DFT results

initially bare Mo(100), then modified (added F: 2.5 per nm²), recoil ejection of F from the surface, kick along the outward normal to the F atom, which has 2 F-Mo bonds to the surface and is outermost, 0.79 nm² cell at 0 K, one trajectory after a recoil of 5.9 eV by r2SCAN molecular dynamics (remark: the fragment may still share charge with the slab where its flight was stopped) -> instantaneous Ek of F in the surface-normal direction at 7.17 fs 4.90 eV, instantaneous Ek of F in the surface-normal direction at 15.37 fs 3.51 eV, instantaneous Ek of F in the surface-normal direction at 23.37 fs 2.61 eV, instantaneous Ek of F in the surface-normal direction at 34.65 fs 1.86 eV, instantaneous Ek of F in the surface-normal direction at 47.72 fs 1.50 eV
initially bare monoclinic HfO2(-111), then modified (added HF: 0.8 per nm²), recoil ejection of F from the surface, kick along the outward normal to the F atom, which has 2 F-Hf bonds to the surface and lies 0.81 Å below the highest atom, 1.31 nm² cell at 0 K, one trajectory after a recoil of 8.47 eV by r2SCAN molecular dynamics (remark: the fragment may still share charge with the slab where its flight was stopped) -> instantaneous Ek of F in the surface-normal direction at 54.76 fs 2.19 eV